[PBE+D3] Zn4Bi2S in P4/mmm: average DOS within approximately ±0.2 eV of the Fermi level = 0.378 states/eV per atom
[DFT (PBE)] TiO2 in P4_2/mnm, keeping the SnO2 lattice: average nearest-neighbor distance ⟨dNN⟩ = 2.070 Å, average Ti-site bond length (6 nearest neighbors) = 2.088 Å
[MACE-MPA-0 (machine-learned potential)] CdCu5O6 in P3m1: lowest q = 0 optical phonon frequency ν_opt (minus sign if imaginary) = 26.28 1/cm
[HSE06 hybrid DFT] O3-type NaCoO2: theoretical smallest valence-to-conduction band gap at the same k-point = 4.220 eV